Computed values

Compound & Symmetry & Method & Remark & E_form [eV atom⁻¹] \\
\hline
ruthenium platinum phosphide RuPtP & #216 & HSE & doubtful: it includes the strain energy of another functional's geometry & -0.65 \\
Ba6Ru2N6O & #148 & HSE & doubtful & -0.76 \\
aluminum telluride Al2Te5 & #36 & r2SCAN+rVV10 & - & -0.38 \\
intermetallic InAu3Sn & #59 & GGA-PBEsol & - & -0.16 \\